First-principles data

Task: estimate the MACE-MPA-0+D3(BJ) (machine-learned potential) result for LaGa$_{3}$Al$_{4}$O$_{12}$ in #8 (remark: doubtful: the cell and its end members may not have kept one structure).
Answer: LaAlO$_{3}$–GaAlO$_{3}$ mixing energy (P21/m endmembers as reference) 71.11 meV/atom